According to transition-state theory on r²SCAN+rVV10, the reaction [C2H5O]* + Ru(dmbd)(CO)3 → [C2H5O]Ru(dmbd)(CO)2* + CO (Ru(dmbd)(CO)3 = tricarbonyl(2,3-dimethylbutadiene)ruthenium) at a full inhibitor layer of ethanol (bound by EtOH → C2H5O* + ½ H2; 6.7 per nm²), less one molecule per cell, on bare TiN(100) (1.78 nm² cell, gas at 10 Pa) (remark: not checked against measurements; a higher saddle may lie on the way; an unconfirmed saddle; its electronic state is in doubt; with estimated vibrations) has a log10 of the attempt frequency for reaction from the adsorbed state in s⁻¹ at 250 °C of 11.1 and a log10 k_fwd (k_fwd in s⁻¹, adsorbed reactant) at 250 °C of -13.5.
At the r²SCAN-D4/SMD//B3LYP-D4 with no outer waters level, [RuF5(H2O)]²⁻(aq) + F⁻(aq) ⇌ [RuF6]³⁻(aq) + H2O (remark: the same calculation in ωB97M-V/SMD missed its lab check; the method's mean absolute error on like measurements is 8.8 log units) shows a log10 of the stability constant at 25 °C of 4.8.
At the PBEsol level, Hf0.5Zr0.5O2 (polar orthorhombic Pca2₁) doped with Sr on 3.12% of the cation sublattice and charge-balanced by vacancies on 1.56% of O sites ((001) film with εxx = εyy = 0% in the film plane, one quasirandom Zr16Hf15SrO63 supercell, monodomain, index 1 for the long axis, index 3 for the polarization direction relative to fluorite) (remark: not checked against measurements) shows an e33 of -1.39 C m⁻², an e31 of -1.37 C m⁻², an e32 of -1.63 C m⁻², an e15 of -0.23 C m⁻² and an e24 of 0.65 C m⁻².
At the LAK with a full core hole on r²SCAN geometries level, an O atom (neighbours Zn at 1.92 Å (which has 4 O), In at 2.00 Å (4 O), In at 2.08 Å (5 O); 2.39 Å from the defect) at an O vacancy (charge +2; the missing O was bonded to 3 In; nearest metals In at 2.4 Å, In at 2.6 Å, In at 2.9 Å, Zn at 3.1 Å and In at 4.0 Å) in InGaZnO4 in a low-density amorphous state at 4.75 g/cm³ (broadening = 1 eV, energy calibrated to expt. ZnO peak) (remark: such values missed their lab check; a learned potential made the glass) shows an O K-edge absorption onset at a cross section of 0.25 Mb of 530.41 eV, an O K-edge XAS centroid (528–548 eV) of 538.30 eV, an O K-edge NEXAFS peak position (1st of 4) of 530.6 eV, a position of the 2nd of 4 oxygen K-edge absorption peaks of 534.0 eV, an O K-edge absorption peak energy (3rd of 4 peaks) of 535.4 eV and a photon energy of the 4th of 4 absorption maxima at the oxygen K edge of 543.7 eV.
At the rev-vdW-DF2 level, substitutional F on the Se site in freestanding InSe monolayer (remark: its spin or shape changed in this method; a lower bound, as the guest's own compounds aren't counted; not checked against measurements) shows a neutral defect formation energy (In-rich, F from F2 gas) of -2.34 eV and a neutral defect formation energy (Se-rich, F from F2 gas) of -1.45 eV.
According to optB88-vdW//r²SCAN+rVV10, tricarbonyl(2,3-dimethylbutadiene)ruthenium adsorbed on a full inhibitor layer of ethanol (bound by EtOH → C2H5O* + ½ H2; 5.7 per nm²) on bare Ru(0001) (1.57 nm² cell) (remark: not checked against measurements) has an energy change on adsorption of the intact molecule (negative if bound) of -0.60 eV.
At the PBE0-D3(BJ)/SMD//B3LYP-D4 with no outer waters and a literature proton hydration energy level, the aqueous complexation equilibrium TaO(OH)4(H2O)⁻ + H⁺ + Cl⁻ = TaOCl(OH)3(H2O)⁻ + H2O (remark: not checked against measurements, and ωB97M-V/SMD's mean absolute error on binding constants is 8.1 log units) shows a log_10 K (25 °C) of 12.1.
At the harmonic transition-state theory on optB88-vdW//rev-vdW-DF2 level, CH3 loss from Si(CH3)3(OC(CH3)(CHC(CH3)(O)))* to give Si(CH3)2(OC(CH3)(CHC(CH3)(O)))* and CH3* on Mo(110) (remark: the same calculation in rev-vdW-DF2 missed its lab check on barriers; it probably has a faster way to split; only an estimate, as no saddle converged) shows a decadic logarithm of the forward rate coefficient in s⁻¹ at 200 °C of 8.6, a decadic logarithm of the forward rate coefficient in s⁻¹ at 300 °C of 9.2, a decadic logarithm of the forward rate coefficient in s⁻¹ at 400 °C of 9.6, a log₁₀(k_−1/s⁻¹), reverse step, per site with θ = 1 for each reacting adsorbate, T = 300 °C of 4.5 and a common logarithm of the reaction probability per molecule striking the surface from the gas at 300 °C of 0.0.
According to r²SCAN+rVV10, polar orthorhombic (Pca21) Hf0.5Zr0.5O2 with Gd on 6.25% of the cation sites and compensating vacancies on 1.56% of the O sites ((001) film at -1% biaxial strain, one quasi-random Hf15Zr15Gd2O63 cell) (remark: not checked against measurements) has a one third of the trace of the static dielectric tensor at fixed strain of 22.3, an out-of-plane static relative permittivity of the film, strain-clamped of 24.6, an average ion-clamped dielectric constant ε∞ of 4.84, a low-frequency dielectric constant along [100], the long axis, at constant strain of 19.4, a clamped static relative permittivity along b of 23.1 and an εc at fixed strain (static, polar axis) of 24.6.
At the DLPNO-CCSD(T)/CBS//B3LYP-D4 plus ωB97M-V/SMD solvation level, the Si(SiH3)(OH)2-H + H2O2 reaction (aqueous Si-H oxidation, cluster model of Si) (3 addl. explicit H2O, 1 M etchant, alt. path (not lowest found), stepwise oxidation) (remark: this method missed its lab check) shows a Gibbs energy of activation at 25 °C taken as the largest increase from the reactants or any preceding minimum of 123.0 kJ mol⁻¹.
According to r²SCAN+rVV10 on r²SCAN geometries, an added Mo atom in a-Si:H (H content 10 at.%) (average of the lowest-energy sites of the cells) (remark: not checked against measurements; a learned potential made the glass; charge or spin leaves the guest in some cells) has an E(+/2+) - E_VBM of 0.20 eV and an E(0/+) - E_VBM of 0.40 eV.
At the r2SCAN level, ZrO2 in the polar orthorhombic (Pca2₁) phase with anion-site N (3.12%) and compensating vacancies on 1.56% of the O sites ((001)-oriented layer strained -2% along both in-plane axes, Zr32O61N2 cell) (remark: not checked against measurements) shows a one third of the trace of the static dielectric tensor at fixed strain of 24.0, an out-of-plane static relative permittivity of the film, strain-clamped of 27.2, an average ion-clamped dielectric constant ε∞ of 5.13, a low-frequency dielectric constant along [100], the long axis, at constant strain of 20.6, a clamped static relative permittivity along b of 24.2 and an εc at fixed strain (static, polar axis) of 27.2.
According to r²SCAN on r²SCAN+rVV10 geometries, a C atom (bonded to 3 H and Si) of intact adsorbed SiH3Me on clean Cu(111) (at a coverage of 1.14/nm²) has a Bader effective charge of carbon in the ground state of -0.70 e, a Bader charge of C with the core hole (hole charge included) of -1.38 e and a gain in QTAIM electron population of the adsorbate due to the core hole (exaggerates the charge transfer) of 0.57.
According to r2SCAN, Ru_Mo at the (112)[1-10] symmetric tilt grain boundary in C11b MoSi2 (replacing Mo at the most open boundary site, coverage of one solute atom per 0.82 nm²) (remark: not checked against measurements) has an energy of the segregated solute minus that of the solute on a substitutional site in bulk MoSi2 of 0.14 eV.
According to r²SCAN+rVV10, an O atom (in O3Ru; bonded to Ru, and to Si of the surface) of reacted RuO4 (split into O3Ru (on Ni and Si) and O (on Si)) on bare NiSi(010), in the setting Pnma, whose b is the shortest axis (coverage 0.89 per nm²) (remark: the thin slab distorts; the surface is metastable, as it has a lower form; other products may be lower) has a r(O-Ru) of 2.09 Å, an O(adsorbate)-Si(surface) bond distance of 1.60 Å and a z coordinate relative to the highest non-hydrogen atom of the slab without adsorbate of 1.5 Å.
At the PBE0-D3(BJ)//ωB97X-D3(BJ) level, the gas-phase dissociative electron attachment e⁻ + AsH2(tBu) → AsH(tBu) + H⁻ (remark: not checked against measurements) shows a thermodynamic threshold (T = 0 K) of 2.43 eV.
At the r²SCAN-D4//ωB97X-D3(BJ) level, the gas-phase dissociative ionization e⁻ + MeOCH2CH2OMe → CH3OCHCH2OCH3 + H⁺ + 2 e⁻ (parent molecule: 1,2-dimethoxyethane) shows a thermodynamic threshold (T = 0 K) of 17.35 eV.
At the RPBE level, Al at the coincidence interface of Cu(111) with bcc Ta(110) (one solute atom per 0.78 nm², matched at 14:10 surface cells, rotated by 10.2°, Ta strained by 3.1% and -2.7%) (remark: the same calculation in r2SCAN missed its lab check; an idealized interface, with no sites tried inside the Ta; the conductor would break within itself first) shows a solute-induced change in the work of separation per solute atom in the Rice-Wang model, solute on the Ta side after fracture (negative = embrittling) of 0.76 eV.
According to HSE06 + Boltzmann transport with a constant mean free path, ordered Mg0.625Hg0.375 [No. 193] (cell and coordinates from the r²SCAN meta-GGA) (remark: the same calculation in r2SCAN missed its lab check) has an apparent Hall density at T = 295 K based on the magnitude of the average RH of 1.39 ×10²² cm⁻³ and a Hall-effect mobility at 295 K per nm of carrier mean free path of 2.66 cm²/Vs.
According to HSE06 (relaxed in HSE06), a-InGaZnO (In:Ga:Zn = 5:1:6) with one O atom replaced by F (where the removed O had bonds to Zn (1.97 and 2.33 Å) and In (2.05 and 2.12 Å)) (remark: a learned potential made the glass; not checked against measurements; one site in one model) has an O-vacancy filling reaction energy vs. ½F2 (q_empty = 0, q_filled = +1, EF at CBM, favorable below zero) of -4.13 eV and an O-vacancy filling reaction energy vs. ½F2 (q_empty = +2, q_filled = +1, EF at CBM, favorable below zero) of -3.96 eV.
At the r²SCAN+rVV10 level, the etch reaction InF3(s) + 2 PMe3(g) → InF3(PMe3)2(g) of crystalline InF3 [R-3c] shows an overall reaction energy per removed atom of 0.81 eV.
At the r²SCAN+rVV10 level, monoclinic (P21/c) HfO2 with Si on 6.25% of the cation sites (clamped to the polar phase's (001) plane at -2% biaxial strain, in its own lowest orientation, one quasi-random Hf30Si2O64 cell) shows a density ρ of 10.051 g/cc and an effective polar phonon wavenumber of 347 1/cm.
At the r²SCAN+rVV10 level, C [No. 194] (graphite-type structure, (0001)[1-100] shear, all other stress components relaxed) shows a shear modulus G at small strain of 4.50 GPa.
At the a collision-limit estimate on CCSD(T)//PBE0-D3(BJ) level, the gas-phase reaction SbMe2(hmds) → SbMe2 + hmds (hmds: bis(trimethylsilyl)amido) (remark: not checked against measurements) shows a log10 of the upper-bound first-order rate constant (s⁻¹) in the high-pressure limit at 200 °C of -11.4, a log10 of the upper-bound first-order rate constant (s⁻¹) in the high-pressure limit at 300 °C of -5.8 and a log10 of the upper-bound first-order rate constant (s⁻¹) in the high-pressure limit at 400 °C of -1.9.
According to RPBE//rev-vdW-DF2, adsorbed C atom on CoAl(110) with mixed Al–Co termination (remark: the same calculation in rev-vdW-DF2 missed its lab check) has a formation energy relative to CH4(g) and H2(g) of 2.00 eV.
According to r²SCAN+rVV10//rev-vdW-DF2, the dissociation step *CH3CH(CH3)NCHCO → *CH3CH(CH3)NCH + *CO on the (111) facet of Ni (remark: not checked against measurements) has a reaction energy with each species adsorbed separately of -0.85 eV.
At the RPBE//rev-vdW-DF2 level, the reaction WO(OH)* → WO2* + H* on Si-terminated tetragonal WSi2(112) (remark: this method puts whole depositions too far uphill; the surface itself rearranges) shows a reaction energy with each species adsorbed separately of -0.51 eV.
At the r²SCAN on r²SCAN+rVV10 geometries level, the reaction Si-N + H2 → Si-H + H-N of one molecule with one Si-N bond in amorphous Si40O40N18C10H14 cell representing SiOCN with 11 at.% H (min. found across such bonds) (remark: the same calculation in r2SCAN+rVV10 missed its lab check on reaction energies; the glass is a bond-switching model) shows an energy change on reaction, starting from the free gas and the gas-free glass (negative when favoured) of -0.17 eV.
According to a collision-limit estimate on CCSD(T)//PBE0-D3(BJ), the gas-phase reaction Ca(OH)2 → Ca(OH) + OH (remark: not checked against measurements) has a log10 of the upper-bound first-order rate constant (s⁻¹) in the high-pressure limit at 200 °C of -32.9, a log10 of the upper-bound first-order rate constant (s⁻¹) in the high-pressure limit at 300 °C of -24.1 and a log10 of the upper-bound first-order rate constant (s⁻¹) in the high-pressure limit at 400 °C of -18.0.
At the B3LYP-D4/C-PCM with 12 explicit outer waters level, aqueous [Cr(NH3)4(H2O)2]³⁺ (octahedral, quartet) shows an average Cr–NH3 bond length of 2.075 Å, an average Cr–OH₂ bond length of 2.026 Å, a number of hydrogen bonds donated to outer-sphere water molecules of 13 and a number of H-bonds accepted by the solute from the outer waters of 1.
According to CCSD(T)//ωB97X-D3(BJ), the gas-phase oxidative addition CoCp(CO) + CH4 → CoH(CH3)Cp(CO) (remark: the same calculation in ωB97M-V missed its lab check on activation energies; its basis overbinds saddles with such heavy atoms, so the barrier is probably too low) has a singlet TS enthalpy relative to isolated reactants (T = 298 K) of 19.6 kJ mol⁻¹.
At the r²SCAN+rVV10 level, the ZrCl4 adsorption complex on clean Ti(0001) (coverage 0.84 × 10¹⁴ cm⁻², molecular state) (remark: partly dissociated, with a bond stretched by over 18%; may include a change of the slab's magnetic state; the slab's magnetism is unchecked; the slab's magnetism is probably much exaggerated; at best metastable, as a reacted form is lower in r2SCAN+rVV10) shows a ΔWF on adsorption of -0.22 eV and an absolute value of the Hirshfeld magnetic moment on the adsorbate of 0.37 μ_B.